We ran r²SCAN on AuSbSe (#12) (P = 2 GPa) and found that its longest Sb bond length in the first coordination shell is 2.887 Å and its relative change in volume ΔV/V0 is -3.965 %.
We ran HSE06 on Al3BAs3Sb (#38) (uniaxial strain ∥ [001]: -3%) and found that its longest Sb bond length in the first coordination shell is 2.633 Å and its average lateral strain is 0.960 %.
When Cu6BiSbSe8 (Amm2) is calculated with r²SCAN, the longest Sb bond length in the first coordination shell is 2.689 Å.
We ran r²SCAN on InGa3PSb3 (Amm2) (-3% biaxial strain in the (100) plane) and found that its longest Sb bond length in the first coordination shell is 2.761 Å and its strain perpendicular to the (100) plane is 1.949 %.
We ran r²SCAN on MnSbS2Br (#12) ((001) in-plane biaxial strain of -3%) and found that its longest Sb bond length in the first coordination shell is 2.986 Å and its strain perpendicular to the (001) plane is 2.685 %.
We ran PBEsol on BaSbH (#1) ((010) in-plane biaxial strain of +3%) and found that its longest Sb bond length in the first coordination shell is 2.952 Å and its strain perpendicular to the (010) plane is -2.464 %.
We ran HSE06 on K2Sb2SSe3 (P1) (at 6 GPa) and found that its longest Sb bond length in the first coordination shell is 2.823 Å and its relative change in volume ΔV/V0 is -24.98 %.